DFT results

Task: estimate the r2SCAN+rVV10 result for a dilute Nb solute in tetragonal CaMnBi2 (No. 129) (remark: it replaces Mn; with a chemical potential of -0.15 eV for the replaced atom).
Answer: enthalpy of solution from the pure element 0.89 eV

Task: estimate the r²SCAN result for a dilute Ir solute in Mo (molybdenum) (remark: it replaces Mo).
Answer: enthalpy of solution from the pure element 0.38 eV, solution energy at the solubility limit 1.06 eV, solute-induced volume change -1.3 Å³ per solute atom and strongest solute–vacancy binding energy among neighboring sites 0.58 eV